DFT results

low-density a-InGaZnO4 (5.53 g/cm³) with interstitial H, realization no. 7 of the 168-atom cell, electron chemical potential at the CBM, atomic reference ½H2 by DD-PBE0 (remark: a learned potential made the glass; not checked against measurements) -> formation energy at the most stable site in charge state +1 -0.56 eV, formation energy at the most stable site in charge state -1 (hydride only at charge -1) -0.38 eV